a fit to the RPA's screening (on r²SCAN's bands) run on Zn₂Ti₃O₈ (P-4) finished: inverse screening length μ = 1.29 Å⁻¹
a fit to the RPA's screening (on r²SCAN's bands) run on CdTe (Im-3) finished: inverse screening length μ = 0.71 Å⁻¹